Crystal  Symmetry  System  Method  Remark  Result
Ni3Sb4  C2/m  -  r2SCAN meta-GGA  -  mean distance from the Sb site to its first shell of neighbours 2.722 Å
triclinic C10H18Br2N4S2Sn  P-1, triclinic  ε_[010] = -2.4%, uniaxial  r2SCAN+rVV10  doubtful: the cells may differ in a second way, such as a distortion that only some of them made, so their differences needn't come from the stated change  calculated band gap 3.77 eV